DFT results

At the r2SCAN+rVV10//rev-vdW-DF2 level, MoO2Br2* dissociation to MoO2Br* + Br* on O/Mo(110) with 6.2 O atoms/nm² (supercell area of 1.12 nm²) (remark: the same calculation in rev-vdW-DF2 missed its lab check on clean surfaces' barriers; the layer rearranges into a higher form than its reference, and a lower one may exist) shows an energy of the transition state relative to the gas-phase reactant of -4.44 eV and an energy of the transition state less that on the clean surface, both relative to the gas of 1.31 eV. According to optB88-vdW//rev-vdW-DF2, the reaction Rh(acac)(cod)* → Rh(cod)* + acac* on Rh(111) precovered with 3.8 NH per nm² (1.57 nm² cell, acac: acetylacetonate, cod: 1,5-cyclooctadiene) (remark: the same calculation in rev-vdW-DF2 missed its lab check on clean surfaces' barriers; any barrier to entering the layer is left out; DFT didn't follow the whole path) has an energy of the transition state relative to the gas-phase reactant of -1.66 eV.